DD-RSH-CAM run on cristobalite-like GeSe₂ (space group I-42d), Ag interstitial (remark: a lower state may be missing; a further charge may be stable; this method missed its lab check) finished: highest stable charge = 1 e
rev-vdW-DF2 run on Ru(0001), with a quarter layer of O in hcp hollows (2×2), band of the umbrella of CH3 bonded to Si (3 modes per cell) at the reacting site after the step SiMe3(NMe2) → SiMe3* + NMe2*, 1.0 nm² cell (remark: not checked against measurements; the product may have lower forms) finished: infrared intensity (per cell, field normal to the surface) = 4.5 km/mol